DFT results

| crystal | case | functional | remark | result |
|---|---|---|---|---|
| amorphous SiO2 with 4.1 OH per nm² | reaction O-[C8H11O2Si]* + HfCp(NMe2)3 → O-Hf(C5H5)(NMe2)2* + [C8H11O2Si]NMe2 (HfCp(NMe2)3 = (cyclopentadienyl)tris(dimethylamido)hafnium) at a full inhibitor layer of trimethoxy(phenyl)silane (bound by SiPh(OMe)3 + H* → SiC8H11O2* + CH4O; 2.1 per nm²), 1.45 nm² cell | HSE06-D3(BJ)//r2SCAN+rVV10 | not checked against measurements; one patch of a glass that a learned potential made; the slab has a lower form | transition-state energy (relative to the separated reactants) 1.84 eV; activation barrier (from the adsorbed state) 2.64 eV; reaction energy (from the separated reactants to the adsorbed products) 0.98 eV; reaction energy (from the separated reactants to the separated products) -0.21 eV |
| 2-atom Rh cluster on clean Ge(100), p(2×2) asymmetric-dimer reconstruction | lowest-energy configuration found, surface reaction allowed | DFT (PBEsol) | the same calculation in r2SCAN+rVV10 missed its lab check; may include a change of the surface itself; an atom lies within the surface; it reacts with the surface, and a lower structure may well be missing | energy per atom relative to the bulk metal 0.16 eV; binding energy per atom against free atoms (positive if bound) 6.51 eV |